Computed values

RuCa<sub>3</sub>LiO<sub>6</sub> in R-3c, rhombohedral by r2SCAN + SOC → magnetocrystalline anisotropy coefficient -0.15 MJ/m³, magneto-crystalline anisotropy energy E<sub>MCA</sub> -0.12 meV per magnetic atom
Zn<sub>3</sub>Au<sub>2</sub>Ir in Cmmm, orthorhombic by r2SCAN → real permittivity ε′ at 633 nm -9.5, imaginary relative permittivity (2nk) at 633 nm 15
C<sub>12</sub>H<sub>12</sub>BiBr<sub>3</sub>N<sub>2</sub> in P-1, triclinic by r2SCAN+rVV10 → VB1–VB2 splitting 0.08 eV
IrGaSrO<sub>5</sub> in C2/c, monoclinic by r2SCAN (remark: elastically unstable) → elastic constant C<sub>11</sub> 172 GPa, elastic constant C<sub>12</sub> 76.5 GPa, elastic constant C<sub>13</sub> 67.7 GPa, elastic constant C<sub>22</sub> 250 GPa, elastic constant C<sub>23</sub> 93.8 GPa, elastic constant C<sub>33</sub> 205 GPa